crystal  symmetry  case  method  result  measured
lithium strontium silicide Li2SrSi2  I4/mmm  -  PBE  calculated band gap 0.00 eV  -
Ag2InGaTe4  I-4  -  G₀W₀@r2SCAN (with r2SCAN's spin-orbit coupling added)  calculated minimum direct band gap (G0W0+SOC) 0.99 eV; calculated G₀W₀+SOC gap difference Eg(direct) − Eg(fundamental) 0.00 eV  -
intermetallic Re4CoIr  Amm2  -  r²SCAN  net magnetization 0.00 μB/atom  -
NiRhO(AsO4)  C2/c  -  r2SCAN+U  highest magnetic moment on any atom 1.69 Bohr magnetons; saturation magnetic polarisation Js 0.00 T; energy advantage of parallel spin alignment over the best alternative arrangement -8.6 meV per magnetic atom  -
thorium titanium iodide ThTiI6  R-3  -  r2SCAN+rVV10  atomic volume 39.8 Å³ per atom  -
bismuth iron oxide BiFeO3  Cc  -  r²SCAN  net magnetization 0.00 μB/atom  BiFeO3 (perovskite): saturation moment per atom 0.01 μB (in a saturating field, 5 K, weak ferromagnetism of canted antiferromagnet, epitaxial film, SQUID magnetometry)
radium barium manganese phosphide RaBaMn4P4  P4/mmm  -  r²SCAN  calculated band gap 0.52 eV  -
CaBe13  Fm-3c  -  r2SCAN+rVV10  net magnetization 0.00 μB/atom  -
Zr2MnGe2  P4/mbm  -  r²SCAN  density 7.05 g/cm^3; cohesive energy 5.18 eV per atom; N(EF) 0.636 per eV per atom  -
lanthanum chromium molybdenum oxide La2CrMoO6  I4/m  -  PBE  calculated band gap 0.10 eV  -
MgFeO2  C2/c  -  r2SCAN+U  net magnetization 0.00 μB/atom  -
Pb3SnSb2Te4  R-3m  -  r2SCAN+rVV10  net magnetization 0.00 μB/atom  -
BeCO3  R3c  -  HSE06  calculated band gap 6.66 eV  -
uranium manganese boride UMnB4  Pbam  -  r²SCAN  net magnetization 0.00 μB/atom  -
BaB3O5Cl  P-421m  -  HSE06  calculated Eg^dir 5.59 eV  -
MnB4  P21/c  no spin  r²SCAN  calculated band gap 0.00 eV  -
KSrCuWO6  F-43m  -  r²SCAN  highest magnetic moment on any atom 1.01 Bohr magnetons; saturation magnetic polarisation Js 0.00 T; energy advantage of parallel spin alignment over the best alternative arrangement -141 meV per magnetic atom  -
AgBaNO5  C2221  -  a learned potential, harmonic, on a structure that the potential relaxed and DFT didn't  minimum optical mode frequency at Γ from a machine-learning force field (MLFF, imaginary modes negative) 25 cm^-1; maximum phonon frequency at Γ from a machine-learned interatomic potential (no NAC) 1443 cm^-1; MLIP-predicted frequency of the softest cell-doubling mode (negative for an unstable mode) -27 cm^-1; largest imaginary phonon frequency from a machine-learning potential (given as negative, 0 if none) -27 cm^-1; highest phonon wavenumber calculated with a machine-learning force field 1491 cm^-1  -
tantalum manganese phosphide TaMnP  P-62m  -  r²SCAN  formation enthalpy -0.75 eV per atom  -
europium cobalt arsenide EuCo2As2  I4/mmm  -  r²SCAN  density 8.29 g/cm^3; cohesive energy 4.13 eV per atom; N(EF) 0.52 per eV per atom  -
intermetallic Ti3Al  Fm-3m  -  LDA  net magnetization 0.25 μB/atom  -
tin sulfide SnS  P4/nmm  -  PBE  density 4.57 g/cm^3; energy relative to competing phases 123 meV atom⁻¹; cohesive energy 3.45 eV per atom  SnS (Pnma): density 5.08 g/cm³ (288 to 298 K), cohesive energy 682 kJ/mol, or 3.53 eV per atom (heats of formation)
vacancy-ordered double perovskite Cs2PtI6  -  gap: HSE06, wavelength: 589, thickness: 500  HSE06 (with PBE's spin-orbit coupling added)  calculated lowest direct gap minus fundamental gap (SOC included) 0.18 eV  -
manganese vanadium oxide MnV2O7  C2  -  r²SCAN  density 3.60 g/cm^3; energy relative to competing phases 20 meV atom⁻¹; cohesive energy 5.55 eV per atom  -